PdTi2N (#194) | DFT (LDA) (remark: doubtful: it includes the strain energy of another functional's geometry) | formation energy from the elements -1.36 eV atom⁻¹
BaCaZnBi2 (Cmc21) | MACE-MPA-0+D3(BJ) (machine-learned potential) | formation energy from the elements -0.72 eV atom⁻¹
V2Co3O8 (#2) | DFT-PBEsol | lowest optical-branch frequency at the BZ center (negative for an imaginary mode) 110.8 cm^-1
zircon-type VLuO4, (001) plane strained biaxially by +0.8% | HSE06+BSE (remark: doubtful) | binding energy of the first direct exciton 1.101 eV | refractive index n at 589 nm with electron-hole interaction 2.164